Compound	Symmetry	Case	Theory	Remark	Result
Sb diffusion along the Σ5 (210)[001] symmetric tilt grain boundary in fcc Ir	-	-	PBEsol	the same calculation in r2SCAN missed its lab check	activation energy including any defect formation (along [001]) 2.59 eV; activation energy including any defect formation (along [1-20]) 3.08 eV; activation energy in the easiest direction minus the bulk's -1.50 eV; activation energy in the easiest direction minus the bulk's, plus the segregation energy -2.77 eV
reaction Rh(MeCp)(chd)* → Rh(cyclo[C(CH2)CHCHCHCH])(chd)* + H* on Rh(100)	-	chd: 1,3-cyclohexadiene	rev-vdW-DF2	this method puts whole depositions too far uphill; an adsorbed state has a lower form, perhaps behind a barrier; an adsorbate's ring lies on the surface, and has nearly left its metal	reaction energy (each species adsorbed separately) -3.13 eV
clean Ru(0001)	-	ordered monolayer of the thiol C6HF5S (R-SH → RS* + ½ H2, R = pentafluorophenyl), 3.97 molecules per nm², 2 per cell	BEEF-vdW on rev-vdW-DF2 geometries	this kind of calculation missed its lab check; such changes were mostly too negative	change in work function on coating 0.10 eV
anatase TiO2	I41/amd	Al on Ti's site next to Y on Ti's site, charge -1, spin 1/2, about Cs symmetry, nucleus: O with 1 Al at 2.03 Å, 1 Ti at 2.16 Å and 1 Y at 2.34 Å, with the most spin	r2SCAN on HSE06 geometries	this charge is never the stable one; in a test radical the isotropic part was over 25% off the all-electron value	isotropic ¹⁷O hyperfine coupling a -100 MHz; axial ¹⁷O hyperfine coupling b (A∥ = a + 2b) -125 MHz
non-crystalline Ga-Zn oxide of metal composition Ga:Zn = 1:2	-	Ga atom (bonded to 5 O; 3.77 Å from the defect) at an O vacancy with one H 2.6 Å away (charge -1; as H on metal; the missing O was bonded to 4 Zn; the metals nearest to the vacant site are Zn at 1.5 Å, Zn at 1.6 Å, Zn at 1.8 Å, Zn at 2.1 Å and Zn at 3.5 Å)	r²SCAN	such values missed their lab check; a learned potential made the glass; metals trap two of the electrons, and in HSE06 such forms are almost never as stable as charge +1	quadrupole coupling C_Q of ⁷¹Ga 20.4 MHz; field-gradient asymmetry η 0.69
gas-phase ligand exchange MoO2(acac)2 + Zn(C2H5)2 → MoO2(C2H5)(acac) + Zn(C2H5)(acac)	-	acac: acetylacetonate	ωB97M-V//ωB97X-D3(BJ)	not checked against measurements	reaction enthalpy at 298 K -28.5 kJ/mol; Gibbs energy of reaction at 100 °C and 1 bar -34.9 kJ/mol; Gibbs energy of reaction at 200 °C and 1 bar -36.8 kJ/mol; Gibbs energy of reaction at 300 °C and 1 bar -38.7 kJ/mol; Gibbs energy of reaction at 400 °C and 1 bar -40.6 kJ/mol
AuAl₂	Fm3̄m	B interstitial defect, most stable site, B takes a site of Au and pushes that atom out, B next to 8 Al, host Au displaced off the lattice sites, B taken from α-rhombohedral B	r²SCAN	not checked against measurements; the lowest interstitial has a host atom off its site, which may take a high barrier to reach	solution energy (without zero-point energy) 2.80 eV
non-crystalline Ga-Zn oxide of metal composition Ga:Zn = 1:1	-	O atom (bonded to 2 Ga and 1 Zn; 2.50 Å from the defect) at interstitial H (charge -1; as H on metal; nearest metals Zn at 1.7 Å, Zn at 1.7 Å, Zn at 2.8 Å, Zn at 3.1 Å and Ga at 3.2 Å)	HSE06 on r2SCAN geometries	such values missed their lab check; a learned potential made the glass; usually not the lowest form at this charge	quadrupole coupling C_Q of ¹⁷O 5.63 MHz